Simulation summary

Within DFT-PBEsol, rhombohedral Sc₄PdNi₃ in #166 is found to have a wavenumber of the lowest-lying optical phonon at the Brillouin zone centre (negative if imaginary) of 79.44 cm^-1.

rhombohedral Ti₂Ir₃Sn₂ in #160 was studied in DFT-PBEsol, where its wavenumber of the lowest-lying optical phonon at the Brillouin zone centre (negative if imaginary) equals 49.86 cm^-1.

orthorhombic AgCu₅ in #38 was studied in DFT-PBEsol, where its wavenumber of the lowest-lying optical phonon at the Brillouin zone centre (negative if imaginary) equals 78.17 cm^-1.

Within MACE-MPA-0 (machine-learned potential), hexagonal Ti₆InSb₂ in #189 is found to have a wavenumber of the lowest-lying optical phonon at the Brillouin zone centre (negative if imaginary) of 63.96 cm^-1.

Within PET-OMat-S (machine-learned potential), hexagonal Pd₆Ge₂As in #189 is found to have a wavenumber of the lowest-lying optical phonon at the Brillouin zone centre (negative if imaginary) of 74.72 cm^-1.

monoclinic lanthanum orthoantimonate in #15 was studied in DFT-PBEsol, where its wavenumber of the lowest-lying optical phonon at the Brillouin zone centre (negative if imaginary) equals 97.58 cm^-1.

VPd in P4/mmm was studied in SevenNet-l3i5 (machine-learned potential), where its wavenumber of the lowest-lying optical phonon at the Brillouin zone centre (negative if imaginary) equals 90.00 cm^-1.

tetragonal InGa₂As₂Sb in #119 was studied in SevenNet-l3i5 (machine-learned potential), where its wavenumber of the lowest-lying optical phonon at the Brillouin zone centre (negative if imaginary) equals 53.90 cm^-1.